Simulation summary

* Pt2Ca [P6_3/mmc, no. 194]: DFT-PBEsol enthalpy of formation -0.86 eV/atom
* HfPdCo5Ge4 [Amm2, no. 38]: rMS-RPBEl (remark: doubtful: it includes the strain energy of another functional's geometry) enthalpy of formation -0.35 eV/atom
* CuSrCl4 [I4/mcm, no. 140]: DFT (LDA) (remark: doubtful: it includes the strain energy of another functional's geometry) enthalpy of formation -1.65 eV/atom
* Au2TlRbI4 [I222, no. 23]: DFT-PBEsol enthalpy of formation -0.67 eV/atom
* TaZr4N4 [I4/m, no. 87]: optPBE-vdW (remark: doubtful: it includes the strain energy of another functional's geometry) enthalpy of formation -1.62 eV/atom
* Ga2In6As4SbP3 [Fmm2, no. 42]: DFT-PBEsol enthalpy of formation -0.19 eV/atom
* Na3Ba3PBi2 [P-62m, no. 189]: MACE-MPA-0 (machine-learned potential) enthalpy of formation -0.74 eV/atom
* Hf5TiTe6 [P-62m]: r2SCAN+rVV10+SOC enthalpy of formation -0.78 eV/atom
* NiMn2Cr [Fm-3m, no. 225]: PET-OMat-S (machine-learned potential) enthalpy of formation -0.02 eV/atom
* RbSeS2 [P1, no. 1]: DFT-HSE06 (remark: doubtful: it includes the strain energy of another functional's geometry) enthalpy of formation -0.49 eV/atom
* RuAlCo8Ni6 [I4/mmm, no. 139]: DFT-r2SCAN (remark: doubtful) enthalpy of formation -0.04 eV/atom
* Ga8Te5SeS2 [Pm, no. 6]: PET-OMAD-S+D3(BJ) (machine-learned potential) enthalpy of formation -0.37 eV/atom